Simulation summary

r2SCAN on HSE06 geometries predicts that Na(Ga) in wurtzite gallium nitride (Q = -1, S = 1/2, point group ~Cs) has a total net spin on gallium atoms of -0.02 electrons, a total net spin on nitrogen atoms of 1.00 electrons and a total net spin on sodium atoms of 0.02 electrons. PBEsol on HSE06 geometries gives Na(Ga) in beta-gallium oxide in C2/m (-1 charge state, spin-1/2, at the Ga site with 6 O neighbors at an average distance of 2.00 Å, near-C1 symmetry) a total net spin on gallium atoms of -0.01 electrons, a total net spin on sodium atoms of 0.00 electrons and a total net spin on oxygen atoms of 1.01 electrons.